formula & space group & theory & B$_{0}$ [GPa] \\
\hline
PbHf2SiO8 & P2 & CHGNet 0.3.0 (machine-learned potential) & 204 \\